DFT results

Cu2AgFe [I-4m2] | LDA (remark: without LO-TO splitting) | highest-frequency Γ mode without LO–TO splitting 261 cm⁻¹
In4ScY3 [Im-3m] | PET-OMAD-S (machine-learned potential) (remark: without LO-TO splitting) | highest-frequency Γ mode without LO–TO splitting 197 cm⁻¹
Au2Pb [Fd-3m], -0.5% biaxial strain in the (001) plane | EAM (force field) (remark: without LO-TO splitting) | highest-frequency Γ mode without LO–TO splitting 129 cm⁻¹
Al3Pd2Fe [P4/mmm] | r²SCAN (remark: without LO-TO splitting) | highest-frequency Γ mode without LO–TO splitting 394 cm⁻¹
C2H4O2SSe [Pc], at 4.5 GPa | HSE06+D3(BJ) (remark: without LO-TO splitting) | highest-frequency Γ mode without LO–TO splitting 3269 cm⁻¹
Al7NiPt2Ru4 [C2/m] | PET-OMat-S (machine-learned potential) (remark: without LO-TO splitting) | highest-frequency Γ mode without LO–TO splitting 369 cm⁻¹
Hg2Pb6TeSSe6 [I4mm] | SevenNet-0 (machine-learned potential) (remark: without LO-TO splitting) | highest-frequency Γ mode without LO–TO splitting 150 cm⁻¹
Ba2AuNiSb2 [P-6m2] | r²SCAN (remark: without LO-TO splitting) | highest-frequency Γ mode without LO–TO splitting 171 cm⁻¹
antiperovskite Ba3SnO [Pm-3m], +1.5% uniaxial strain along [001] | r²SCAN (remark: without LO-TO splitting) | highest-frequency Γ mode without LO–TO splitting 173 cm⁻¹
Ga4Fe3Mn [R3] | PET-OMat-S (machine-learned potential) (remark: without LO-TO splitting) | highest-frequency Γ mode without LO–TO splitting 282 cm⁻¹
Au3Mn2 [I4/mmm] | MACE-MPA-0 (machine-learned potential) (remark: without LO-TO splitting) | highest-frequency Γ mode without LO–TO splitting 172 cm⁻¹
Al2V5C3 [R-3m] | SevenNet-l3i5 (machine-learned potential) (remark: without LO-TO splitting) | highest-frequency Γ mode without LO–TO splitting 641 cm⁻¹